Calculated properties

formula	space group	system	method	result
(100) HfRhNiZn surface	I-4m2	thickness t = 8.1 Å	DFT-PBEsol	density of states N(E) averaged over approximately EF ± 0.2 eV 0.586 states/eV per atom
WSnS4	Cm	-	DFT (LDA)	density of states N(E) averaged over approximately EF ± 0.2 eV 0.360 states/eV per atom
(110) Mg4AgGa5 surface	P4/mmm	thickness t = 6.3 Å	DFT-r2SCAN	density of states N(E) averaged over approximately EF ± 0.2 eV 0.413 states/eV per atom
TaCo5	Cmmm	(100) surface, 7.1 Å film	r2SCAN+rVV10	density of states N(E) averaged over approximately EF ± 0.2 eV 0.728 states/eV per atom; spin polarization P close to the Fermi level -20.17 %; highest spin magnetic moment among all atomic sites 1.971 μB